Computed values

MgCd2Zn2S5 in Imm2 / PET-OMAD-S (machine-learned potential) / Hill-averaged shear modulus GH: 22.02 GPa / aggregate Young's modulus Y (VRH): 59.35 GPa / ν_VRH: 0.348 / polycrystalline longitudinal sound velocity: 4.809 km/s / transverse elastic wave velocity in the polycrystal: 2.323 km/s / elastic-constant Debye temperature TD: 277.5 K
Mg3BN3 (magnesium boron nitride) in P4/mmm, no. 123, (110) surface plane, 4.4 Å thick layer / mTASK / CBM depth below vacuum: 0.75 eV
Ba2Zn2Al intermetallic in C2/m, no. 12 / PBEsol / N(E) within ~0.2 eV of EF: 0.790 states/eV per atom / Hill-averaged shear modulus GH: 12.74 GPa / aggregate Young's modulus Y (VRH): 32.86 GPa / ν_VRH: 0.290 / polycrystalline longitudinal sound velocity: 2.895 km/s / transverse elastic wave velocity in the polycrystal: 1.575 km/s
Nb5Si2P in Fmmm, neutral P-on-Si antisite, 32-atom cell / BEEF-vdW / N(E) within ~0.4 eV of EF: 0.550 states/eV per atom